Compound	Symmetry	System	Method	Remark	Result
tetragonal Au4La3Sr	P4/mmm	neutral Sr-on-La antisite (site 3 of 3), 32-site supercell	r2SCAN	-	density of states within about 0.4 eV of the Fermi level 0.723 states/eV per atom
monoclinic ordered Mg0.5Zn0.5Se	Cm	neutral vacant Mg site (site 2 of 4), 32-site supercell	r2SCAN	-	net spin moment of the cell 2 μB; largest spin moment on one atom 0.349 μB
monoclinic BeI3Rb(001) surface	C2/m	film 12.0 angstroms in thickness	r2SCAN	-	electron affinity 1.27 eV
trigonal C6Nb2Si3W	P3m1	Ge replacing C (site 1 of 6), 1 out of 24	r2SCAN+SOC	doubtful: it includes the strain energy of another functional's geometry	substitution energy 3.39 eV
tetragonal Al7Ni2Ru5	P4/mmm	-	BEEF-vdW	-	density of states within about 0.4 eV of the Fermi level 0.598 states/eV per atom
LiYbO2	-	(001) film, about 7 Å thick	HSE06	doubtful; 4f levels left out	electron affinity 1.04 eV
W4Ag	I4/m	Au substituting for Ag, 1 in 5	PBEsol	-	density of states within about 0.4 eV of the Fermi level 0.771 states/eV per atom
Ca2Mg2SiGe	Imma	-	MS0	doubtful: it includes the strain energy of another functional's geometry	formation energy -0.47 eV/atom
CsCl-type AlY(110) surface	-	film 5.0 angstroms in thickness	PBEsol	-	work function 3.19 eV
orthorhombic CoGeTi	Pnma	-	PET-OMat-S (machine-learned potential)	-	volume 13.9 Å³/atom
trigonal GST147	-	Se replacing Ge, 1 out of 4	HSEsol	doubtful: the moment doesn't fit the electron count, so bands are partly filled on this k-mesh	calculated gap between filled and empty levels 0.000 eV; net spin moment of the cell 1 μB; largest spin moment on one atom 0.283 μB
monoclinic CGe5Si4	Cm	neutral Si self-interstitial, 30-site supercell	HSE06	-	density of states within about 0.4 eV of the Fermi level 0.076 states/eV per atom
cubic BiInNi(110) surface	F-43m	film 11.2 angstroms in thickness	HSE06	-	density of states within about 0.2 eV of the Fermi level 0.279 states/eV per atom
BaSbSe2F	P21/c	sheet, 1 layer	r2SCAN+rVV10	doubtful: it includes the strain energy of another functional's geometry	formation energy -1.91 eV/atom
monoclinic Mo8V3(100) surface	C2/m	film 4.7 angstroms in thickness	HSE06	doubtful: it includes the strain energy of another functional's geometry	surface energy 3.37 J/m2
tetragonal CaScSe2(110) surface	P4/mmm	film 5.6 angstroms in thickness	PBEsol	-	work function 2.88 eV